[DFT-r2SCAN] Rh3Ga3InAu7O14 (P6_3, No. 173): average volume per atom = 12.7 Å³ per atom
[r²SCAN+rVV10] BiIn2K2As (P4/nmm, No. 129): formation enthalpy = -0.37 eV atom⁻¹
[DFT-PBEsol] Al2IrRu2CoTi2 (R3m, No. 160): formation enthalpy = -0.84 eV atom⁻¹
[DFT-r2SCAN] ordered K3Ta1.5Nb1.5O12B2 (P-62m, No. 189), (0001) surface (remark: may be polar): surface formation energy = 1.03 J/m^2